Q: What does DFT-LDA give for Zr3Co4Ge4 (Immm) (-0.8% biaxial strain in the (001) plane)?
A: The density of states within about 0.4 eV of the Fermi level is 0.740 states/eV per atom.

Task: estimate the DFT (PBEsol) result for BaSrCa2Zn (P4/mmm).
Answer: lowest optical phonon at the zone centre (negative if imaginary) 21.58 cm⁻¹, resistivity from phonons at 300 K (in the basal plane) 94.59 μΩ cm, resistivity from phonons at 300 K (along c) 91.53 μΩ cm, electron-phonon coupling constant λ 0.500 and electrons' mean free path at 300 K 2.798 nm

Q: What does DFT (r2SCAN) give for Cu4RhTi (F-43m)?
A: The formation energy is -0.19 eV/atom.

Q: What does MACE-MPA-0 (machine-learned potential) give for AgCuBeSiS4 (I-4)?
A: The transverse speed of sound in a polycrystal is 2.624 km/s and the elastic Debye temperature is 333.1 K.

Q: What does hybrid DFT (HSE06) give for ordered Sn0.3Ge0.7 (R3m)?
A: The computed band gap is 0.00 eV.

Q: What does r²SCAN+D3(BJ) give for HfTa2Pt2S10 (C2/m) (+0.75% biaxial strain in the (100) plane)?
A: The lattice constant a is 12.99 Å, the lattice constant b is 3.505 Å, the lattice constant c is 13.36 Å, the density is 6.838 g/cm³, the mean distance to the nearest neighbour is 2.415 Å and the shortest distance from Pt to its first shell of neighbours is 2.377 Å.

Task: estimate the DFT (r2SCAN) result for Cu2HfMg (P4/mmm).
Answer: density of states within about 0.2 eV of the Fermi level 0.610 states/eV per atom, mean Fermi velocity 4.716 10⁵ m/s, Drude plasma energy (mean over directions) 5.502 eV, Drude plasma energy (in the basal plane) 5.425 eV, Drude plasma energy (along c) 5.654 eV and resistivity times mean free path, ρλ (mean over directions) 9.808 10⁻¹⁶ Ω m²

Task: estimate the OFR2 result for PbCa2Se3 (P-3m1).
Answer: mean electron effective mass 0.26 m_e

Task: estimate the DFT (PBEsol) result for Ti5VNiPd (Pmm2) (+4.5% biaxial strain in the (100) plane).
Answer: density of states within about 0.2 eV of the Fermi level 1.236 states/eV per atom, energy relative to the unstrained cell 46.88 meV/atom and mean in-plane stress, positive in tension 10.24 GPa

Q: What does BEEF-vdW give for ZnAt2 (P-3m1)?
A: The elastic constant C44 is 1.18 GPa.

Task: estimate the r²SCAN+SOC result for Ga2CuAgTe3S (Cm) (biaxially strained by +3% in the (001) plane).
Answer: volume 27.1 Å³/atom

Task: estimate the PET-MAD-S 1.6 (machine-learned potential) result for CaB2SiO6 (R-3) (remark: without LO-TO splitting).
Answer: highest zone-center phonon frequency 1243 cm-1

Task: estimate the PET-OMAD-S (machine-learned potential) result for Ag3Ru3MoW (Amm2).
Answer: bulk modulus 198 GPa

Task: estimate the PET-OMat-S (machine-learned potential) result for Al5AgNbTi (P4/mmm).
Answer: lowest optical phonon at the zone centre (negative if imaginary) 47.46 cm⁻¹

Q: What does DFT (r2SCAN) give for Sn2AuCo (P-3m1)?
A: The phonon-limited resistivity at 300 K is 11.3 μΩ cm.

Task: estimate the DFT-LDA result for rock-salt HfC (Fm-3m).
Answer: density of states within about 0.2 eV of the Fermi level 0.146 states/eV per atom, Drude plasma energy (mean over directions) 3.501 eV and resistivity times mean free path, ρλ (mean over directions) 27.42 10⁻¹⁶ Ω m²